* tetragonal HfZrCu2 in P4mm, tetragonal: vdW-DF3-opt2 calculated energy gap 0.00 eV
* rhombohedral CsKTe in R-3m, rhombohedral: HSE calculated energy gap 2.70 eV
* monoclinic Na2Li4AcScP4 in C2/m, monoclinic: GGA-PBEsol longitudinal wave velocity of the polycrystalline aggregate 5.342 km s⁻¹, transverse acoustic velocity vT in polycrystalline form 3.343 km s⁻¹, elastic-constant Debye temperature TD 418.8 K
* monoclinic Cd2MgHg2ZnS6 in Cm, monoclinic, (001)-plane biaxial strain: -3%, cell clamped out of plane: r²SCAN (remark: without LO-TO splitting) highest optical phonon frequency at Γ 393 cm⁻¹
* tetragonal SrCaTi2N4 in P4mm, tetragonal: GGA-PBEsol (remark: doubtful) static relative permittivity 35.4
* IrO2 in P42/mnm, -1% uniaxial strain along [100]: r²SCAN DOS within ~0.2 eV of EF 0.478 states/eV per atom, isotropically averaged Drude plasma energy 3.922 eV, orientationally averaged ρλ figure of merit 11.94 10⁻¹⁶ Ω m², energy relative to the unstrained structure 0.331 meV/atom, σ_uniaxial (tensile > 0) -1.014 GPa
* TiZrNi2 in Amm2: GGA-PBEsol average volume per atom 14.8 Å^3/atom
* cubic Rb2CaZnF6 in Fm-3m, cubic: BEEF-vdW formation energy -3.15 eV/atom
* MgCd3SeTe3 in Amm2: LDA formation energy -0.51 eV/atom
* tetragonal Ba10SrLa in I4/mmm, tetragonal: MACE-MPA-0 (machine-learned potential) (remark: without LO-TO splitting) highest optical phonon frequency at Γ 90 cm⁻¹
* Sn4S5 in I4/m, -1.2% biaxial strain in the (110) plane: GGA-PBEsol lowest optical phonon frequency at Γ (imaginary shown as negative) 72.62 cm⁻¹
* orthorhombic NaPtPS2O2 in Ima2, orthorhombic: r²SCAN+D3(BJ)-ATM static relative permittivity 6.1